LAK + Boltzmann transport predicts that CsCl-type OsSi(100), Si termination, smooth bare surface (primitive 2D unit cell of the surface) (remark: the same calculation in r2SCAN missed its lab check on pure metals; may not be converged) has a diffusivity of surface scattering, 1 - p (0 if perfectly specular) of 0.733, a (ρ − ρ_bulk)·d per surface of a thick film of 19.05 μΩ cm nm, a 1 - p, unrelaxed (0 for a specular surface) of 0.760 and a slope of film resistivity versus inverse thickness per surface, thick-film limit, if surface scattering were fully diffuse of 26.00 μΩ cm nm.

harmonic transition-state theory on optB88-vdW//rev-vdW-DF2 gives the dissociation of adsorbed HCN into adsorbed CN and H on Mo/N-terminated β-Mo₂N(001) (remark: the same calculation in rev-vdW-DF2 missed its lab check on barriers) a log₁₀ of the forward rate constant kf (s⁻¹) at 200 °C of 10.4, a log₁₀ of the forward rate constant kf (s⁻¹) at 300 °C of 10.9, a log₁₀ of the forward rate constant kf (s⁻¹) at 400 °C of 11.2, a log10 of the reverse reaction rate per site in s⁻¹ at unit coverages and 300 °C of 8.3 and a log10 of the reactive sticking coefficient at 300 °C of 0.0.

PBE0-D3(BJ)//ωB97X-D3(BJ) predicts that the gas-phase dissociative electron attachment e⁻ + P(OMe)2 → P(OMe)⁻ + OCH3 (remark: not checked against measurements) has a reaction threshold energy from thermochemistry at 0 K of 2.81 eV.

LAK on r2SCAN geometries gives an O atom (bonded to 1 In and 2 Ga; 2.88 Å from the defect) at an O vacancy (charge +2; the missing O was bonded to 2 In and 2 Ga; nearest metals In at 2.2 Å, Ga at 2.4 Å, In at 2.5 Å, Ga at 2.6 Å and Ga at 3.4 Å) in amorphous In-Ga-O with In:Ga = 3:1 (remark: such values missed their lab check; a learned potential made the glass; includes a lasting rearrangement of the glass) a C_Q (e²qQ/h) of ¹⁷O of 4.53 MHz.

DFT-r2SCAN gives an O atom (bonded to 4 In; 3.94 Å from the defect) at an O vacancy (charge 0; the missing O was bonded to 4 In; nearest metals In at 1.6 Å, In at 1.8 Å, In at 2.4 Å, In at 2.5 Å and In at 3.7 Å) in amorphous In₂O₃ (remark: not checked against measurements; a learned potential made the glass; with the core hole its sign may differ) an initial-state chemical shift of the O 1s binding energy from its mean in the defect-free film of 0.07 eV and a defect-induced initial-state shift in the O 1s binding energy of the same atom of -0.06 eV.

DD-PBE0 on HSE06 geometries gives a vacant Ga site (Vac_Ga) in monoclinic InGaZnO₄ (IGZO) [P2/m] (Ga and Zn ordered in rows, charge 0, spin 1/2, about C1 symmetry, nucleus: In with 6 O at 2.13 to 2.22 Å, 4.74 Å from the atom with the most spin) (remark: the state is in doubt; the sign means little, as η is near 1) a quadrupolar coupling constant CQ of ¹¹⁵In of 149 MHz.

RPBE on rescaled r2SCAN geometries gives the bound O–vacancy pair, with the vacancy on the Ti site, in tetragonal TiAlN₂ [I4₁/amd] (O next to 1 N and 1 Al, one Al atom moved from its own site to a site of Ti, host N displaced off the lattice sites, including the vacancy's formation, O taken from O2 gas, removed Ti referred to the pure element) (remark: not checked against measurements; a site further from the vacancy may bind it more) a solution energy without ZPE correction of 3.00 eV and an E_sol incl. r2SCAN ZPE of 3.05 eV.

LAK ΔSCF on r2SCAN geometries gives a Ga atom (with a share of the trapped electrons; neighbours O at 1.85, 1.87 and 1.98 Å; nearest metal In at 2.67 Å; 4.91 Å from the defect) at an O vacancy holding one H (charge -1; as H on metal; the missing O was bonded to 3 In and 1 Ga; nearest metals Ga at 1.7 Å, In at 2.4 Å, In at 2.6 Å, In at 2.9 Å and In at 3.4 Å) in a-In–Ga–Zn–O with cation ratio In:Ga:Zn = 3:1:1 (remark: not checked against measurements; a learned potential made the glass; it may ionize in a larger cell; metals trap two of the electrons, and in HSE06 such forms are almost never as stable as charge +1; includes a lasting rearrangement of the glass; without the cell's charged background, about 0.2 eV higher per unit of positive charge) an EB(Ga 2p) − ⟨EB(Ga 2p, defect-free film)⟩ of -0.92 eV.

r2SCAN+rVV10 gives Pt(MeCp)Me3 adsorbed on bare Rh(111) (associative (non-dissociative) adsorption at 1.01 nm⁻²) (remark: partly dissociated, with a bond stretched by over 18%) a surface deformation energy of 0.56 eV, a deformation energy of the adsorbate of 4.86 eV, an adsorbate-slab interaction energy, excluding deformation energies of -7.87 eV and a nonlocal correlation contribution to the adsorption energy (dispersion) of -1.22 eV.

ωB97M-V/SMD//B3LYP-D4 predicts that the fourth transition state in the aqueous cleavage of the Si-N bond of Si(OSiH3)2(NH2)-NHSiH3 (a cluster model of silicon oxynitride) by acid hydrolysis with H3O⁺ (3 further explicit waters, etchant at 1 mol/L, associative path; at this point: Si-N breaks) has a Si-N Wiberg bond order (bond to the leaving group) of 0.17, an IAO atomic charge at the Si centre of 1.89 e and a leaving N atom charge (IAO) of -0.98 e.

ωB97X-D3(BJ) gives the gas-phase protolysis Ir(C2H4)2Cp + HI → Ir(C2H4)2I + CpH a 298 K reaction entropy at 1 bar of 40.2 J/(mol K) and a ΔZPVE from reactants to products of 7.8 kJ mol⁻¹.

r2SCAN+rVV10 gives the removal of one surface atom as Ni(g) on nickel (111) surface, bare before adsorption, with 19.2 × 10¹⁴ H atoms/cm² adsorbed (surface unit cell of 0.62 nm²) (remark: not checked against measurements; an upper bound) a minimum removal energy over the sites sampled, any ligands coming from the surface of 6.28 eV.

r2SCAN+rVV10 gives one H2O molecule in OSG (SiCOH) with one methyl group per Si atom (modeled as Si₂₂C₂₂O₃₃H₆₆) (static geometry at the minimum-energy site of one simulation cell, centre 2.04 Å from the closest atom of the guest-free glass, closest contact H···O = 1.90 Å) (remark: the glass is a bond-switching model) a harmonic wavenumber ν̃ of the 7th highest guest mode in a rigid glass matrix of 190 cm⁻¹, a harmonic wavenumber ν̃ of the 8th highest guest mode in a rigid glass matrix of 170 cm⁻¹ and a harmonic wavenumber ν̃ of the 9th highest guest mode in a rigid glass matrix of 90 cm⁻¹.

one-shot HSE06 on r2SCAN+rVV10 orbitals and geometries gives a cubic-derived (Fm-3m) HfO₂ (110) film with 5 layers of metal ions and vacuum on both sides (pristine surface, fixed symmetry) (remark: not checked against measurements; keeps its phase only while its symmetry is held; the k-mesh can miss a band edge) a mean IE of the two faces of 5.66 eV, an electron affinity E_vac − EC (avg. of both sides) of 1.30 eV and a theoretical VBM–CBM gap (counting any surface states) of 4.4 eV.

r2SCAN on r2SCAN+rVV10 geometries predicts that intact adsorbed AlHMe2 on bare Cu(111) (coverage 1.14 per nm²) has an electron work function (EWF) with adsorbate of 4.69 eV.

PBEsol on r2SCAN+rVV10 geometries gives an unsupported 8-cation-layer ZrO₂ (101) slab cleaved from the tetragonal P42/nmc phase (hkl in the 3.6 × 3.6 × 5.2 Å cell setting, 4 H₂O/45 Å² adsorbed on each face) (remark: not checked against measurements) an E − E_ref (ref.: bulk monoclinic P21/c with isolated H₂O at 0 K) of 19.3 meV per cation and an energy of the parent bulk crystal relative to the bulk monoclinic (P21/c) phase of 78.7 meV per cation.

r2SCAN+rVV10//rev-vdW-DF2 gives the reaction RuCp2(g) + 2 HCHO(g) → Ru(s) + 5 C2H2(g) + 2 CO(g) + 2 H2(g) (remark: this method missed its lab check, putting depositions too far uphill) a ΔE_rxn (electronic) of 12.11 eV, a thermodynamic driving force as ΔG of reaction at 200 °C, each gas at 1 bar of 6.75 eV, a thermodynamic driving force as ΔG of reaction at 300 °C, each gas at 1 bar of 5.79 eV and a thermodynamic driving force as ΔG of reaction at 400 °C, each gas at 1 bar of 4.83 eV.

ωB97X-D3(BJ) predicts that gaseous YBr2(NH2)⁻ (doublet, anion of: amidodibromoyttrium) has a center–ligand internuclear distance R(Y–Br) of 2.678 Å, a r(Y-N) of 2.149 Å, a bond angle ∠(Br–Y–Br) of 119 degrees and a bond angle ∠(Br–Y–N) of 109 degrees.

DFT-HSE06 predicts that an interstitial H defect in the near-interface region of an Al₂O₃/4H-SiC(0001) stack (2.5 Å into the 4H-SiC from interface 1, the Si face, (0001), of 4H-SiC against Al2O3, bonded to 1 C + 1 Si at charge +1, bonded to 3 Si at charge -1) (remark: one site in one model; a metastable level; this method missed its lab check) has an ε_vert(0 → -1) − E_VBM of 4H-SiC of 2.14 eV, a relaxation energy after the vertical transition from charge 0 to -1 of 0.86 eV, an ε_vert(-1 → 0) − E_VBM of 4H-SiC of 0.56 eV, a relaxation energy after the vertical transition from charge -1 to 0 of 0.72 eV and a ΔQ (0/-1) of 1.2 amu^½ Å.

DFT-r2SCAN predicts that an O atom (bonded to 2 Ga and 1 Zn; 2.62 Å from the defect) at an O vacancy (charge 0; the missing O was bonded to 2 In and 1 Ga; nearest metals Ga at 1.4 Å, In at 1.8 Å, In at 2.3 Å, Zn at 2.7 Å and Zn at 3.4 Å) in a-In–Ga–Zn–O with cation ratio In:Ga:Zn = 4:2:3 (remark: not checked against measurements; a learned potential made the glass; with the core hole its sign may differ) has an initial-state chemical shift of the O 1s binding energy from its mean in the defect-free film of -0.14 eV and a defect-induced initial-state shift in the O 1s binding energy of the same atom of 0.01 eV.

rev-vdW-DF2 gives solid Ga(py)Cl3 (crystal of discrete molecules packed in P21/c, 4 f.u. in the primitive cell) a D_calc of 1.904 g/cm3 and a lattice parameter along the unique axis of 15.899 Å.

RPBE on rescaled r2SCAN geometries predicts that a self-supporting film (orientation (111), thickness 0.61 nm) of cubic CoSi₂ (cobalt disilicide) [Fm3̄m] (slab of 6 atomic layers cleaved to leave Si 0.77 Å above the underlying Co plane on each face) (remark: not checked against measurements) has an energy per atom relative to the bulk crystal at 0 K of 0.328 eV atom⁻¹ and an excess energy normalized by the nominal surface area at 0 K of 1.26 J/m2.

RPBE gives a dangling bond on a Ga atom back-bonded to two As and one O, near the interface between Al₂O₃ and GaAs(001) terminated by Ga (0.8 Å into the GaAs from interface 1, the upper cation-terminated (001) face of GaAs against Al2O3, total charge 0, reaction: Ga• + H2O → Ga-OH + H) (remark: one path at one site in one model; the released atom ends up bonded, not free; an end point may not be fully relaxed; the products have a lower arrangement; not checked against measurements) a backward barrier of 0.30 eV.

DFT-r2SCAN gives an In atom (neighbours O at 2.08, 2.09, 2.22 and 2.27 Å; nearest metal Zn at 2.97 Å; 1.92 Å from the defect) with the most spin in its sphere at an O vacancy holding one H (charge 0; as H on metal; the missing O was bonded to 1 In and 3 Zn; nearest metals In at 1.9 Å, Zn at 1.9 Å, In at 2.4 Å, In at 2.6 Å and Zn at 3.2 Å) in amorphous In-Zn-O with In:Zn = 1:2 (remark: not checked against measurements; a learned potential made the glass; it may ionize in a larger cell; this method's Ga and In couplings were 30 to 70% too small in two measured radicals; the isotropic part lacks core polarization; this form is never the stable one in HSE06) an a_iso(¹¹⁵In) of 1791 MHz, a principal value of A(¹¹⁵In) with the smallest magnitude of 1741 MHz, a middle eigenvalue of the In-115 hyperfine matrix (ordered by magnitude) of 1747 MHz and a principal ¹¹⁵In hyperfine coupling constant of greatest magnitude of 1884 MHz.